Simulation summary

r2SCAN meta-GGA gives the orthorhombic lead antimonate(100) surface (Ima2) a surface energy of 0.99 J/m².

r2SCAN meta-GGA predicts that the (010) surface of CaPtZn2 (Cmcm) has a surface energy of 0.75 J/m².

r2SCAN+rVV10 gives the GaC3NH12(11-20) surface (R3m) a surface energy of 0.09 J/m².

r2SCAN meta-GGA gives the Rh5Y(10-12) surface (P6/mmm) a surface energy of 2.09 J/m².